Crystal	Case	Functional	Remark	Result
polar orthorhombic (Pca21) ZrO₂ with N on 3.12% of the anion sites and Cl on 3.12% of the anion sites	unstressed, Zr₃₂O₆₀N₂Cl₂ simulation cell, polarization switching of 32 f.u. along the lowest unconstrained path identified	LDA	not checked against measurements	energy barrier to polarisation reversal, ΔE_b 44.9 meV per formula unit
Tb-substituted polar orthorhombic HfO₂ with Tb on 6.25% of cation sites and 1.56% of the O sites vacant to compensate it	fully relaxed, one Hf₃₀Tb₂O₆₃ SQS, uniform switching through the tetragonal P4_2/nmc structure	r²SCAN	not checked against measurements; the tetragonal structure is distorted	energy barrier to polarisation reversal, ΔE_b 67.6 meV per formula unit; energy difference between the reversed and initial states at fixed dopant positions 21.0 meV per formula unit; half the switched polarization along c 47.4 μC/cm2
Y,Ta-codoped polar orthorhombic Hf₀.₅Zr₀.₅O₂ (Pca2₁) with 6.25% Y and 6.25% Ta on the cation sites	(001) film, -2% biaxial strain, Hf₁₄Zr₁₄Y₂Ta₂O₆₄ SQS cell, homogeneous polarization switching with polar and spacer layers interchanged	HSE06 on r2SCAN+rVV10 geometries	not checked against measurements	energy barrier to polarisation reversal, ΔE_b 52.1 meV per formula unit
wurtzite AlN with In on 4.17% of the cation sites and La on 4.17% of the cation sites	stress-free, one quasi-random Al44In2La2N48 cell, uniform polarization reversal through the layered hexagonal structure	r2SCAN+rVV10	not checked against measurements	energy barrier to polarisation reversal, ΔE_b 274.7 meV per formula unit; energy difference between the reversed and initial states at fixed dopant positions 1.2 meV per formula unit; half the switched polarization along c 129.8 μC/cm2
Y,W-codoped polar orthorhombic Hf₀.₅Zr₀.₅O₂ (Pca2₁) with 12.5% Y and 6.25% W on the cation sites	fully relaxed, one Hf₁₃Zr₁₃Y₄W₂O₆₄ SQS, uniform shift-across (SA) switching path through Pbcm, O passing through the cation planes	HSE06 on r2SCAN+rVV10 geometries	not checked against measurements	energy barrier to polarisation reversal, ΔE_b 199.6 meV per formula unit
Lu-substituted polar orthorhombic ZrO₂ with Lu on 6.25% of cation sites and 1.56% of the O sites vacant to compensate it	(111) thin film, -2% epitaxial strain, one Zr₃₀Lu₂O₆₃ SQS supercell, lowest unconstrained path found for ferroelectric switching of 32 f.u.	r²SCAN	not checked against measurements; its saddle is one of uniform reversal	energy barrier to polarisation reversal, ΔE_b 20.6 meV per formula unit
Pca2₁ ZrO₂	(101) film, -1% biaxial strain, lowest-barrier unconstrained switching path found, 32 f.u.	r2SCAN+rVV10	not checked against measurements; its saddle is one of uniform reversal	energy barrier to polarisation reversal, ΔE_b 46.1 meV per formula unit
polar orthorhombic (Pca21) Hf0.5Zr0.5O2 with Si on 6.25% of the cation sites and uncompensated vacancies on 1.56% of the O sites	stress-free, one quasi-random Hf15Zr15Si2O63 cell, uniform polarization reversal with the polar and spacer layers swapping roles	PBEsol	not checked against measurements	energy barrier to polarisation reversal, ΔE_b 27.4 meV per formula unit; energy difference between the reversed and initial states at fixed dopant positions 10.4 meV per formula unit; half the switched polarization along c 39.8 μC/cm2